CaLaFe4B4 in P4/mmm by r²SCAN+rVV10 → maximum local moment m_max 1.10 μ_B, saturation magnetic polarisation Js 0.00 T, magnitude of the spin polarisation of the Fermi-level density of states 0.0 %, min(E_non-FM) − EFM -6 meV per magnetic atom
CaLaAgCd in P4mm by r²SCAN (remark: the magnetic order is undecided) → maximum local moment m_max 0.08 μ_B, saturation magnetic polarisation Js 0.02 T, magnitude of the spin polarisation of the Fermi-level density of states 17 %, min(E_non-FM) − EFM 2 meV per magnetic atom
ThFeAsN in P4/nmm by r²SCAN → maximum local moment m_max 2.89 μ_B, saturation magnetic polarisation Js 0.00 T, min(E_non-FM) − EFM -326 meV per magnetic atom
CaMnZnAs2 in P3m1 by r²SCAN → maximum local moment m_max 4.06 μ_B, saturation magnetic polarisation Js 0.00 T, min(E_non-FM) − EFM -148 meV per magnetic atom
ScBe in Cmcm by r²SCAN → maximum local moment m_max 0.17 μ_B, saturation magnetic polarisation Js 0.13 T, magnitude of the spin polarisation of the Fermi-level density of states 36 %, min(E_non-FM) − EFM 8.4 meV per magnetic atom
MnGeS2 in P4/mmm by r²SCAN+rVV10 → maximum local moment m_max 4.32 μ_B, saturation magnetic polarisation Js 0.00 T, magnitude of the spin polarisation of the Fermi-level density of states 0.0 %, min(E_non-FM) − EFM -105 meV per magnetic atom
Ba2Bi in I4/mmm by r²SCAN+rVV10 → maximum local moment m_max 0.08 μ_B, saturation magnetic polarisation Js 0.07 T, magnitude of the spin polarisation of the Fermi-level density of states 44 %
ScCo in Pm-3m by r²SCAN → maximum local moment m_max 1.18 μ_B, saturation magnetic polarisation Js 0.00 T, magnitude of the spin polarisation of the Fermi-level density of states 0.0 %